DFT results

gas-phase oxidative addition CuCp + CH3CH2I → Cu(C2H5)CpI by transition-state theory with Eckart tunneling on ωB97M-V//ωB97X-D3(BJ) (remark: this method missed its lab check on rates; overstated, as the saddle lies below the reactants; may be far slower at low pressure; backside and radical paths weren't searched) -> log10 of the per-collision reaction probability at 100 °C in the high-pressure limit -1.4, log10 of the per-collision reaction probability at 200 °C in the high-pressure limit -2.0, log10 of the per-collision reaction probability at 300 °C in the high-pressure limit -2.5, log10 of the per-collision reaction probability at 400 °C in the high-pressure limit -2.8
homogeneous gas-phase protolytic reaction between Sn(CH3O)2Cl2 and CH3OH producing Sn(CH3O)3Cl and HCl by transition-state theory with Eckart tunneling on ωB97M-V//ωB97X-D3(BJ) (remark: this method missed its lab check on rates) -> log10 of the per-collision reaction probability at 100 °C in the high-pressure limit -11.2, log10 of the per-collision reaction probability at 200 °C in the high-pressure limit -10.0, log10 of the per-collision reaction probability at 300 °C in the high-pressure limit -9.2, log10 of the per-collision reaction probability at 400 °C in the high-pressure limit -8.6
the gas-phase protolysis Ta((CH3)3CN)(N(CH3)2)3 + CH3OH → Ta((CH3)3CN)(N(CH3)2)2(CH3O) + HN(CH3)2 by transition-state theory with Eckart tunneling on ωB97M-V//ωB97X-D3(BJ) (remark: this method missed its lab check on rates; overstated, as the saddle lies below the reactants) -> log10 of the per-collision reaction probability at 100 °C in the high-pressure limit -2.9, log10 of the per-collision reaction probability at 200 °C in the high-pressure limit -3.5, log10 of the per-collision reaction probability at 300 °C in the high-pressure limit -3.8, log10 of the per-collision reaction probability at 400 °C in the high-pressure limit -4.1
gas-phase abstraction Rh(cod)Cp + F → Rh(cyclo[CH2CH2CHCHCH2CHCHCH])Cp + HF, cod: 1,5-cyclooctadiene by transition-state theory with Eckart tunneling on ωB97M-V//ωB97X-D3(BJ) (remark: not checked against measurements; in ωB97M-V at 300 °C it's limited by collisions, so only an upper bound; overstated, as the saddle lies below the reactants) -> log10 of the per-collision reaction probability at 100 °C in the high-pressure limit 0.0, log10 of the per-collision reaction probability at 200 °C in the high-pressure limit 0.0, log10 of the per-collision reaction probability at 300 °C in the high-pressure limit 0.0, log10 of the per-collision reaction probability at 400 °C in the high-pressure limit 0.0
the gas-phase insertion MoCp2Cl2 + SiF2 → Mo(SiClF2)Cp2Cl by transition-state theory with Eckart tunneling on ωB97M-V//ωB97X-D3(BJ) (remark: this method missed its lab check on rates; spin-contaminated; may be far slower at low pressure) -> log10 of the per-collision reaction probability at 100 °C in the high-pressure limit -12.0, log10 of the per-collision reaction probability at 200 °C in the high-pressure limit -10.8, log10 of the per-collision reaction probability at 300 °C in the high-pressure limit -10.1, log10 of the per-collision reaction probability at 400 °C in the high-pressure limit -9.5
vapor-phase conversion of MoOF4 and SiCl4 into MoOClF3 and SiCl3F by exchange of ligands by transition-state theory with Eckart tunneling on ωB97M-V//ωB97X-D3(BJ) (remark: not checked against measurements; part of the path wasn't followed, so the barrier may be higher) -> log10 of the per-collision reaction probability at 100 °C in the high-pressure limit -15.4, log10 of the per-collision reaction probability at 200 °C in the high-pressure limit -13.3, log10 of the per-collision reaction probability at 300 °C in the high-pressure limit -11.9, log10 of the per-collision reaction probability at 400 °C in the high-pressure limit -10.9
the gas-phase ligand exchange SnCl2 + BBr3 → SnBrCl + BBr2Cl by transition-state theory with Eckart tunneling on ωB97M-V//ωB97X-D3(BJ) (remark: not checked against measurements; overstated, as the saddle lies below the reactants) -> log10 of the per-collision reaction probability at 100 °C in the high-pressure limit -3.5, log10 of the per-collision reaction probability at 200 °C in the high-pressure limit -3.9, log10 of the per-collision reaction probability at 300 °C in the high-pressure limit -4.2, log10 of the per-collision reaction probability at 400 °C in the high-pressure limit -4.4
gas-phase ligand exchange Ir(EtCp)(cod) + AlH3 → IrH(cod) + AlH2(EtCp), cod: 1,5-cyclooctadiene by transition-state theory with Eckart tunneling on ωB97M-V//ωB97X-D3(BJ) (remark: not checked against measurements; in ωB97M-V at 300 °C it's limited by the products' separation, so only an upper bound; one step's saddle wasn't found in DFT) -> log10 of the per-collision reaction probability at 100 °C in the high-pressure limit -18.9, log10 of the per-collision reaction probability at 200 °C in the high-pressure limit -14.3, log10 of the per-collision reaction probability at 300 °C in the high-pressure limit -11.2, log10 of the per-collision reaction probability at 400 °C in the high-pressure limit -9.1